Calculated properties

Sc-Pd-Ag compound ScPdAg in Cmcm, No. 63 | PBEsol | atomic volume 17.0 Å3/atom